We ran PBEsol on Pt2Ni3 (space group C2/m, monoclinic) and found that its near-Fermi-level density of states (DOS, window half-width ≈ 0.2 eV) is 1.549 states/eV per atom, its spin polarization near the Fermi level is -71.00 % and its largest local spin magnetic moment μ_spin is 0.764 Bohr magnetons. We ran PBE on Ga substituting for Ge in GeSb2Te4 (space group R-3m) (1 in 4) and found that its near-Fermi-level density of states (DOS, window half-width ≈ 0.4 eV) is 0.463 states/eV per atom.